[r²SCAN] Al3Ga4Mg [Pmma, no. 51]: maximum ρλ over the transport axes = 9.15 ×10⁻¹⁶ Ω m²
[r²SCAN] Pt6Pd2LaCaB2 [P6/mmm, no. 191]: maximum ρλ over the transport axes = 20.6 ×10⁻¹⁶ Ω m²
[r2SCAN+rVV10] Bi2RhLa [P4/nmm, no. 129]: maximum ρλ over the transport axes = 32.2 ×10⁻¹⁶ Ω m², spin polarisation of the current = 16 %
[r²SCAN] LaAg2Sn2 [P21/m]: maximum ρλ over the transport axes = 29.3 ×10⁻¹⁶ Ω m²
[r²SCAN] Hf3GeB [Cmcm, no. 63]: maximum ρλ over the transport axes = 28.9 ×10⁻¹⁶ Ω m²
[r²SCAN] WPt14Cu [P4/mmm]: maximum ρλ over the transport axes = 11.2 ×10⁻¹⁶ Ω m²
[r²SCAN] In7CuLa2 [P4mm, no. 99]: maximum ρλ over the transport axes = 56.8 ×10⁻¹⁶ Ω m²
[r²SCAN] SnAu2Mg7 [I4/mmm, no. 139]: maximum ρλ over the transport axes = 18.5 ×10⁻¹⁶ Ω m²
[r²SCAN] SnVNb6 [Cmmm, no. 65]: maximum ρλ over the transport axes = 19.5 ×10⁻¹⁶ Ω m²
[r²SCAN] NiY6Ge2 [P-62m, no. 189]: maximum ρλ over the transport axes = 58.4 ×10⁻¹⁶ Ω m², spin polarisation of the current = 36 %
[r²SCAN] LaAl2C2 [P-3m1]: maximum ρλ over the transport axes = 160 ×10⁻¹⁶ Ω m²
[r²SCAN] Au2Pd9Y [P4/mmm, no. 123]: maximum ρλ over the transport axes = 13.0 ×10⁻¹⁶ Ω m²
[r²SCAN] MoTa2Ti3B4 [Amm2, no. 38]: maximum ρλ over the transport axes = 15.8 ×10⁻¹⁶ Ω m²
[r²SCAN] lithium superoxide (LiO2) [Immm, no. 71]: maximum ρλ over the transport axes = 27.7 ×10⁻¹⁶ Ω m²
[r²SCAN] Mg2MoPd9 [P4/mmm]: maximum ρλ over the transport axes = 29.1 ×10⁻¹⁶ Ω m²
[r²SCAN] RuTl3Br2F6 [C2/m, no. 12]: maximum ρλ over the transport axes = 447 ×10⁻¹⁶ Ω m²